Within PBEsol, RP-phase Sr₅Ti₄O₁₃ co-doped with 2 La at the Sr site and 2 Sc at the Ti site per 2 f.u. (lowest-energy arrangement found, stress-free relaxation, SG P1̄, a ≤ b per the ideal Ruddlesden-Popper cell, single domain at 0 K with strain fixed) (remark: the same calculation in r2SCAN+rVV10 missed its lab check) is found to have a Tr(ε_static)/3 of 91.8, a static κ along the a axis of 145, a b-axis static k value of 97.3 and a static permittivity εc of 32.8.
tetragonal P42/nmc HfO₂ with Ho substituting 18.8% of the cation sites and charge-compensating vacancies on 4.69% of the O sites (zero stress, one Hf₂₆Ho₆O₆₁ special quasirandom structure (SQS)) was studied in LDA (remark: the same calculation in r2SCAN+rVV10 missed its lab check; the tetragonal cell is distorted, and is tetragonal only on average; linear only in small fields; nearer to cubic than to tetragonal), where its average low-frequency dielectric constant at constant strain equals 29.8, its ε_min^S (static, smallest principal value) equals 24.7, its middle eigenvalue of the static dielectric tensor at fixed strain equals 30.4 and its ε_max^S (static, largest principal value) equals 34.3.
Within HSE06, tetragonal (P42/nmc) ZrO2 with Ge on 3.12% of the cation sites and Sn on 3.12% of the cation sites (stress-free, one quasi-random Zr30GeSnO64 cell) (remark: the same calculation in r2SCAN+rVV10 missed its lab check) is found to have an average low-frequency dielectric constant at constant strain of 48.6, an ε_min^S (static, smallest principal value) of 18.6, a middle eigenvalue of the static dielectric tensor at fixed strain of 61.2 and an ε_max^S (static, largest principal value) of 66.1.
(Al, Mo) co-doped monoclinic HfO₂ (P21/c) with 12.5% Al and 6.25% Mo on the cation sites (zero stress, one Hf₂₆Al₄Mo₂O₆₄ special quasirandom structure (SQS)) was studied in PBEsol, where its average low-frequency dielectric constant at constant strain equals 22.5, its ε_min^S (static, smallest principal value) equals 15.7, its middle eigenvalue of the static dielectric tensor at fixed strain equals 20.3 and its ε_max^S (static, largest principal value) equals 31.3.
Within LDA, tetragonal P42/nmc Hf₀.₇₅Zr₀.₂₅O₂ with Al substituting 6.25% of the cation sites and charge-compensating vacancies on 1.56% of the O sites (zero stress, one Hf₂₃Zr₇Al₂O₆₃ special quasirandom structure (SQS)) (remark: the same calculation in r2SCAN+rVV10 missed its lab check; the tetragonal cell is distorted, and is tetragonal only on average; the cell is held, and may deform if free) is found to have an average low-frequency dielectric constant at constant strain of 38.8, an ε_min^S (static, smallest principal value) of 22.1, a middle eigenvalue of the static dielectric tensor at fixed strain of 42.2 and an ε_max^S (static, largest principal value) of 52.2.
(Ca, Ta) co-doped monoclinic HfO₂ (P21/c) with 6.25% Ca and 12.5% Ta on the cation sites (zero stress, one Hf₂₆Ta₄Ca₂O₆₄ special quasirandom structure (SQS)) was studied in PBEsol, where its average low-frequency dielectric constant at constant strain equals 19.1, its ε_min^S (static, smallest principal value) equals 15.5, its middle eigenvalue of the static dielectric tensor at fixed strain equals 19.8 and its ε_max^S (static, largest principal value) equals 21.9.
Within PBEsol, a (001)-oriented BaTiO₃/BaZrO₃ perovskite superlattice (3 and 1 cation planes in turn, stress-free, space group Pmc21, pseudocubic axes a ≤ b, single domain at 0 K and fixed strain) (remark: the same calculation in r2SCAN+rVV10 missed its lab check; the cell is polar, so this may be a frozen ferroelectric's response) is found to have a Tr(ε_static)/3 of 55.0, a total (electronic + ionic) out-of-plane dielectric constant of 103, a static κ along the a axis of 31.2, a b-axis static k value of 31.2 and a static permittivity εc of 103.
(Al, V) co-doped monoclinic Hf₀.₅Zr₀.₅O₂ (P21/c) with 9.38% Al and 9.38% V on the cation sites (zero stress, one Hf₁₃Zr₁₃Al₃V₃O₆₄ special quasirandom structure (SQS)) was studied in LDA, where its average low-frequency dielectric constant at constant strain equals 21.0, its ε_min^S (static, smallest principal value) equals 16.3, its middle eigenvalue of the static dielectric tensor at fixed strain equals 22.4 and its ε_max^S (static, largest principal value) equals 24.1.
strontium and niobium co-doped tetragonal-phase ZrO₂ (P42/nmc), at 6.25% and 12.5% of cation sites, respectively (zero stress, one Zr₂₆Nb₄Sr₂O₆₄ special quasirandom structure (SQS)) was studied in r2SCAN (remark: the same calculation in r2SCAN+rVV10 missed its lab check; the tetragonal cell is distorted, and is tetragonal only on average; linear only in small fields), where its average low-frequency dielectric constant at constant strain equals 37.7, its ε_min^S (static, smallest principal value) equals 19.6, its middle eigenvalue of the static dielectric tensor at fixed strain equals 41.9 and its ε_max^S (static, largest principal value) equals 51.7.
silicon and tin co-doped tetragonal-phase ZrO₂ (P42/nmc), at 3.12% and 3.12% of cation sites, respectively (zero stress, one Zr₃₀SiSnO₆₄ special quasirandom structure (SQS)) was studied in LDA (remark: the same calculation in r2SCAN+rVV10 missed its lab check), where its average low-frequency dielectric constant at constant strain equals 36.4, its ε_min^S (static, smallest principal value) equals 23.2, its middle eigenvalue of the static dielectric tensor at fixed strain equals 42.0 and its ε_max^S (static, largest principal value) equals 44.1.
Within LDA, Ga,F-codoped polar orthorhombic Hf₀.₅Zr₀.₅O₂ (Pca2₁) with Ga on 3.12% of cation sites and F on 1.56% of anion sites (zero stress, one Zr₁₆Hf₁₅GaO₆₃F special quasirandom structure (SQS)) is found to have an average low-frequency dielectric constant at constant strain of 22.9, a static dielectric constant along the long a axis at fixed strain of 20.4, an ε22^S (static) of 24.8 and a polar-axis (c) static dielectric constant, strain-clamped of 23.6.
K-doped perovskite SrHfO₃ with 1 V_O (2 K_Sr per 8 f.u.) (most favorable arrangement found, cell and ions relaxed, space group Pm, pseudo-cubic axes with a ≤ b ≤ c, monodomain fixed-strain response at 0 K) was studied in r2SCAN+rVV10 with PBEsol's Born charges and ε∞ (remark: this method missed its lab check), where its Tr(ε_static)/3 equals 25.3, its static κ along the a axis equals 26.2, its b-axis static k value equals 24.9 and its static permittivity εc equals 24.9.
Within r2SCAN, monoclinic (P21/c) Hf0.75Zr0.25O2 with Ba on 6.25% of the cation sites and compensating vacancies on 3.12% of the O sites (stress-free, one quasi-random Hf23Zr7Ba2O62 cell) is found to have an average low-frequency dielectric constant at constant strain of 18.9, an ε_min^S (static, smallest principal value) of 15.8, a middle eigenvalue of the static dielectric tensor at fixed strain of 20.3 and an ε_max^S (static, largest principal value) of 20.4.
perovskite SrHfO₃ with 1 Zn substituting for Hf and 1 O vacancy per 8 formula units (most favorable arrangement found, cell and ions relaxed, space group P1, pseudo-cubic axes with a ≤ b ≤ c, monodomain fixed-strain response at 0 K) was studied in LDA (remark: the same calculation in r2SCAN+rVV10 missed its lab check), where its Tr(ε_static)/3 equals 24.7, its static κ along the a axis equals 26.5, its b-axis static k value equals 24.1 and its static permittivity εc equals 23.6.
perovskite SrHfO₃ with 2 Na substituting for Sr and 1 O vacancy per 8 formula units (most favorable arrangement found, cell and ions relaxed, space group Pm, pseudo-cubic axes with a ≤ b ≤ c, monodomain fixed-strain response at 0 K) was studied in PBEsol (remark: the same calculation in r2SCAN+rVV10 missed its lab check), where its Tr(ε_static)/3 equals 27.8, its static κ along the a axis equals 28.2, its b-axis static k value equals 26.1 and its static permittivity εc equals 29.2.
tetragonal P42/nmc ZrO₂ with Ca substituting 6.25% of the cation sites and charge-compensating vacancies on 3.12% of the O sites (0% biaxial strain relative to the polar phase's (111) plane, lowest-energy orientation for this phase, one Zr₃₀Ca₂O₆₂ SQS cell) was studied in r2SCAN+rVV10 (remark: this method missed its lab check), where its average low-frequency dielectric constant at constant strain equals 43.3, its static ε^S33 in the film frame, fourfold axis at ~55° to the film normal equals 37.4, its ε_min^S (static, smallest principal value) equals 23.0, its middle eigenvalue of the static dielectric tensor at fixed strain equals 42.1 and its ε_max^S (static, largest principal value) equals 64.7.
Within PBEsol, Sc-doped m-ZrO₂ (P21/c), 12.5 cat% Sc, with 3.12% compensating O vacancies (+2% biaxial strain relative to the polar phase's (001) plane, lowest-energy orientation for this phase, one Zr₂₈Sc₄O₆₂ SQS cell) (remark: not checked against measurements) is found to have an average low-frequency dielectric constant at constant strain of 19.8, an εzz(0) at fixed strain, z along the film normal, long and twofold axes perpendicular to z of 21.7, an average ion-clamped dielectric constant ε∞ of 5.16, an ε_min^S (static, smallest principal value) of 17.2, a middle eigenvalue of the static dielectric tensor at fixed strain of 20.4 and an ε_max^S (static, largest principal value) of 21.8.
(Sr, Mo) co-doped monoclinic HfO₂ (P21/c) with 3.12% Sr and 3.12% Mo on the cation sites (zero stress, one Hf₃₀SrMoO₆₄ special quasirandom structure (SQS)) was studied in r2SCAN, where its average low-frequency dielectric constant at constant strain equals 18.8, its ε_min^S (static, smallest principal value) equals 15.2, its middle eigenvalue of the static dielectric tensor at fixed strain equals 19.7 and its ε_max^S (static, largest principal value) equals 21.5.
Within PBEsol, Mg-doped m-Hf₀.₇₅Zr₀.₂₅O₂ (P21/c), 3.12 cat% Mg, with 1.56% compensating O vacancies (zero stress, one Hf₂₃Zr₈MgO₆₃ special quasirandom structure (SQS)) is found to have an average low-frequency dielectric constant at constant strain of 18.4, an ε_min^S (static, smallest principal value) of 15.4, a middle eigenvalue of the static dielectric tensor at fixed strain of 19.1 and an ε_max^S (static, largest principal value) of 20.6.
Within r2SCAN+rVV10, monoclinic (P21/c) Hf0.25Zr0.75O2 with La on 12.5% of the cation sites and compensating vacancies on 3.12% of the O sites (stress-free, one quasi-random Zr21Hf7La4O62 cell) is found to have an average low-frequency dielectric constant at constant strain of 20.3, an ε_min^S (static, smallest principal value) of 17.5, a middle eigenvalue of the static dielectric tensor at fixed strain of 20.9 and an ε_max^S (static, largest principal value) of 22.5.
a (110)-oriented BaTiO₃/BaSnO₃ perovskite superlattice (2 and 2 cation planes in turn, stress-free, space group Pma2, pseudocubic axes a ≤ b, single domain at 0 K and fixed strain) was studied in r2SCAN+rVV10 with PBEsol's Born charges and ε∞ (remark: this method missed its lab check; the cell is polar, so this may be a frozen ferroelectric's response), where its Tr(ε_static)/3 equals 38.7, its total (electronic + ionic) out-of-plane dielectric constant equals 31.8, its static κ along the a axis equals 48.2, its b-axis static k value equals 48.2 and its static permittivity εc equals 19.9.
perovskite BaTiO₃:Sc,Nb (1 Sc_Ti + 1 Nb_Ti per 8 f.u.) (most stable configuration found, fully relaxed cell, monoclinic Cm, pseudocubic a ≤ b ≤ c, monodomain, constant strain, T = 0 K) was studied in r2SCAN+rVV10 with PBEsol's Born charges and ε∞ (remark: this method missed its lab check; the cell is polar, so this may be a frozen ferroelectric's response), where its Tr(ε_static)/3 equals 59.4, its static κ along the a axis equals 73.7, its b-axis static k value equals 73.7 and its static permittivity εc equals 30.8.